Computed values

According to r²SCAN, Ga1 P1 has an ε<sub>∞</sub> (r2SCAN) of 9.36. In the lab, it shows an electronic permittivity of 9.11 (300 K).